First-principles data

Cu₂Ga₂Te₃S [Fmm2, no. 42]
functional: r2SCAN+rVV10
cell volume per atom: 24.5 Å³ per atom

Rb2AuRhF6 [Fm-3m]
functional: r2SCAN+rVV10
cell volume per atom: 16.4 Å³ per atom